Calculated properties

zincblende cuprous chloride (No. 216), Br-for-Cl substitution, 1 in every 16 substituted
functional: PBEsol+D3(BJ)
remark: doubtful: it includes the strain energy of another functional's geometry
substitution energy: 0.17 eV

Zr2Zn (I4/mmm), (100) surface, 8.2 Å film
functional: LDA
density of states within about 0.2 eV of the Fermi level: 1.187 states/eV per atom

scheelite-type SrMoO4 (I41/a), (001) surface, 6.1 Å film
functional: PBE
electron affinity: 3.28 eV

Cl1 O3 Rb1 (No. 160)
functional: HSE06@PBE
calculated widest gap near the Fermi level: 7.054 eV
calculated gap between filled and empty levels: 7.054 eV

Ni-Fe compound NiFe (No. 187), (11-20)-oriented surface, 6.2 Å thick film
functional: optB88-vdW
remark: doubtful: it includes the strain energy of another functional's geometry
surface energy: 2.70 J/m2

(010)-oriented monoclinic caustic soda surface (No. 11), 6.7 Å thick film
functional: HSE06@PBE
calculated smallest direct gap: 4.409 eV

Al6 As3 P1 Sb2 (No. 6)
functional: PBEsol
hole mass (harmonic mean over directions): 0.226 m_e
energy of mixing from Al6PAs5 and Al6PSb5 in the Pm structure: 27.44 meV/atom

HfTiSi2 (P21/m)
functional: PBE
volume: 16.1 Å³/atom

Zr2CS MAX phase (P63/mmc), (11-20) surface, 5.1 Å film
functional: r²SCAN
remark: doubtful: it includes the strain energy of another functional's geometry
surface energy: 2.29 J/m2

Y-Au-Sn compound YAuSn (No. 186), neutral Y on the Au site, supercell size: 36 atoms, reference: pure elements
functional: WC
remark: doubtful: it includes the strain energy of another functional's geometry
formation energy: 2.15 eV

FePtAs (iron platinum arsenide) (No. 189)
functional: PBE
volume: 15.0 Å³/atom

hexagonal cadmium(II) selenide
functional: MS2
calculated band gap: 1.03 eV
measured: band gap = 1.74 eV (hexagonal)

chalcopyrite AgGaS2 (I-42d), (110) surface, 4.1 Å film
functional: PW91
ionization energy: 6.35 eV

(11-20)-oriented ordered Mg$_{0.5}$Zn$_{0.5}$Se surface (No. 160), 8.2 Å thick film
functional: HSE06
ionization energy: 6.61 eV

Cd3 S2 Se1 (No. 156), As-for-Se substitution (site 2 of 2), x_As = 25%
functional: r²SCAN
lattice constant a: 4.195 Å
lattice constant c: 20.88 Å
mean distance from the doped site to its 4 nearest neighbours: 2.668 Å
change in volume per atom: -0.203 %

InGaO3 (R32)
functional: PBE0@PBE
calculated widest gap near the Fermi level: 3.988 eV
calculated gap between filled and empty levels: 3.988 eV
measured: InGaO3 (β-Ga2O3 type, C2/m): band gap = 3.3 eV (approximate)

WMoS4 (P-6m2), neutral W interstitial, 24-atom cell, from the pure elements
functional: PBE+D3(BJ)
formation energy: 2.54 eV

Mg4 O1 Sb2 (No. 139)
functional: PBEsol
formation energy: -1.02 eV/atom

W (wolfram) (No. 229), (111)-oriented surface, 10.1 Å thick film
functional: LDA
work function: 4.53 eV
measured: work function = 4.47 eV (single crystal, (111) face, clean surface)

Mo1 Se2 Te2 Ti1 (No. 156)
functional: r2SCAN+D3(BJ)
lattice constant a: 3.508 Å
lattice constant c: 13.42 Å

Li-In compound Li$_3$In (No. 225), (110)-oriented surface, 7.0 Å thick film
functional: SevenNet-l3i5 (machine-learned potential)
surface energy: 0.51 J/m2

C1 N2 Ti3 (No. 164), neutral Ti-site vacancy (next to 3 C and 3 N), 24-site supercell
functional: PBE
mean outward shift of the defect site's first shell of neighbours: 0.069 Å
largest shift of a host atom: 0.096 Å

Cr-Au compound CrAu$_4$ (No. 87)
functional: PBE
volume: 17.6 Å³/atom

Cd2SnSe3 (P-3m1)
functional: LDA
remark: doubtful
density of states within about 0.4 eV of the Fermi level: 0.104 states/eV per atom

InGaAl₂P₄ (No. 160), neutral Ga on the P site (next to 3 Al and 1 Ga), 32-atom cell, chemical potentials of the pure elements
functional: PBEsol
remark: doubtful
formation energy: 2.94 eV

Fe-Co-Ni compound FeCoNi (No. 107), (100)-oriented surface, 3.7 Å thick film
functional: PBE
work function: 4.31 eV

AlGa2As3 (P3m1), (11-20) surface, 6.0 Å film
functional: HSE06@PBE
ionization energy: 5.55 eV

NaCl-type tin antimonide, Si-for-Sb substitution, 1 in every 16 substituted
functional: PET-OMat-S (machine-learned potential)
substitution energy: 1.02 eV

InBi (indium monobismuthide) (No. 129), (100)-oriented surface, 14.9 Å thick film
functional: MS2
density of states within about 0.2 eV of the Fermi level: 0.424 states/eV per atom

LiNbO3-type magnesium metatitanate (No. 161)
functional: MACE-MPA-0 (machine-learned potential)
formation energy: -3.09 eV/atom
measured: MgTiO3 (trigonal, R-3): formation enthalpy = -1572.6 kJ/mol (298 K)

ordered FeS$_{0.5}$Se$_{0.5}$ (No. 99), 2D sheet, thickness 1 layer
functional: LDA
remark: doubtful: it includes the strain energy of another functional's geometry
formation energy: -0.51 eV/atom

(110)-oriented C1 N1 Nb1 Ti1 surface (No. 123), 4.4 Å thick film
functional: PBEsol
density of states within about 0.2 eV of the Fermi level: 0.414 states/eV per atom